trigonal Sn2GeSeTe2 (11-20) surface in P3m1, 8.5 Å thick by PW91 -> ionization potential 4.8 eV
orthorhombic PdSn4 (001) surface in Ccce, 9.8 Å thick by PBEsol -> DOS within ~0.2 eV of E_F 0.642 states/eV per atom
rhombohedral Ge7Si3 in R3m, neutral v_Ge center (site 1 of 7), 40-atom supercell, Ge-rich conditions by PET-OMat-S (machine-learned potential) -> E_form 2.6 eV
orthorhombic Sn2SSe in Pmc21, 2D sheet, 4 ML by HSE06@PBE -> calculated electronic band gap 1.1 eV
tetragonal CdTeMoO6 in P-421m, 2D sheet, 2 ML by PBEsol -> E_vac − E_CBM 5.0 eV
cubic Co2FeSi in Fm-3m, neutral v_Co center, 32 atoms per supercell by PBEsol (remark: doubtful) -> DOS within ~0.4 eV of E_F 0.736 states/eV per atom, electron spin polarization in an energy window around E_F -45.07 %
monoclinic SnSi3 in P2/m, P_Si center (next to 2 Si and 2 Sn), 8.33% P doping by r2SCAN -> calculated electronic gap between occupied and empty levels 0.000 eV
tetragonal NbNO (100) surface in I41md, 5.9 Å thick by PBEsol -> mean NN distance 1.929 Å, vertical distance between the film's topmost and bottommost nuclei 4.616 Å, shortest interatomic distance 1.831 Å
BaPbSr2Sn4O12 in P4/mmm by PBE (remark: doubtful) -> harmonic mean of the directional hole effective masses 1.130 mₑ
hexagonal Nb2CrCo3 in P63/mmc by LAK -> DOS within ~0.4 eV of E_F 1.040 states/eV per atom
cubic InCo in Pm-3m by PBEsol -> cell volume per atom 15 Å³ per atom
tetragonal YSi2TaO8 in I-4m2, neutral Ta_Si center (site 2 of 2), 36 atoms per supercell by PBEsol -> net spin magnetization integrated over the cell 1 Bohr magnetons, maximum local spin moment 0.124 Bohr magnetons
orthorhombic AlIn3Sb2As2 in Cmm2 by LDA (remark: doubtful: it includes the strain energy of another functional's geometry) -> mixing energy relative to AlIn3As4 and AlIn3Sb4 in the P-43m structure 23.99 meV per atom
GeSiO4 in Cmmm, (100) surface, 12.1 Å film by HSE06@PBE -> E_vac − E_CBM 4.6 eV
monoclinic In2Te3 in Cm by PBE (remark: doubtful: the gap is so narrow that the bands may be crossed or inverted) -> calculated electronic band gap 0.1 eV [lab value: In2Te3 (F-43m): band gap 1.2 eV]
monoclinic WMo3Se2Te6 in Pm by PBE+D3(BJ) -> cell volume per atom 23 Å³ per atom
InC in Fm-3m, neutral C vacancy, 32-atom cell by r2SCAN -> average outward displacement of the defect's nearest neighbors 0.090 Å, maximum displacement of a host atom from its unrelaxed position 0.090 Å
rhombohedral InAlPAs in R3m by PBE+D3(BJ) -> calculated maximum bandgap in the neighbourhood of the Fermi energy 0.759 eV, calculated electronic gap between occupied and empty levels 0.759 eV
fluorite CdF2 (111) surface in Fm-3m, 12.7 Å thick by PBE -> calculated electronic band gap 3.1 eV [lab value: bulk CdF2 (Fm-3m): band gap 8.0 eV (approximate)]
Pt2Mo-type VNi2 (001) surface in Immm, 15.0 Å thick by PBEsol -> mean NN distance 2.473 Å, vertical distance between the film's topmost and bottommost nuclei 13.65 Å, shortest interatomic distance 2.468 Å
B-type Sc2O3 in C2/m, (100) surface, 4.3 Å film by PBE -> calculated electronic band gap 3.7 eV [lab value: bulk Sc2O3 (Ia-3): band gap 6.0 eV (approximate)]
tetragonal MoGeSi in I4mm, W_Mo center, substitution level 1/9 by PBEsol -> substitution energy E_sub 0.5 eV
alpha-MoSi2 by PBEsol -> cell length a 3.192 Å, lattice parameter c 7.824 Å, density 6.338 g/cm³, mean NN distance 2.587 Å, shortest interatomic distance 2.581 Å [lab value: a = 3.19, c = 7.83 Å (C11b), density 6.21 g/cm³ (C11b)]
layered hexagonal ScN (11-20) surface, 5.5 Å thick by LAK (remark: doubtful: it includes the strain energy of another functional's geometry) -> surface energy per unit area 1.6 J/m²